DFT results

PBE+D3(BJ) run on Sb2Te3 in R-3m, at 6 GPa finished: volumetric change = -9.904 %
PBE run on pyrargyrite (Ag3SbS3), at 1.5 GPa finished: volumetric change = -5.714 %
PBEsol run on YTaO4 in P-4m2, at 5 GPa finished: volumetric change = -2.502 %
PBEsol run on YSc2Ga3N6 in P3m1, at 3 GPa finished: volumetric change = -1.405 %
PBEsol run on AgScF4 in P4/mmm, at 4 GPa finished: volumetric change = -6.038 %
PBEsol run on SrSnTi2O6 in P4/mmm, at 2 GPa finished: volumetric change = -1.022 %
r2SCAN run on V2O5 in I4/mmm, at 2.5 GPa finished: volumetric change = -1.718 %
PBE run on BaZnSe2 in P3m1, at 1 GPa finished: volumetric change = -3.564 %
PBE run on BaAl2ZrO6 in R32, at 4 GPa finished: volumetric change = -2.419 %
PBEsol run on ZnAuAlO4 in R3m, at 8 GPa finished: volumetric change = -3.960 %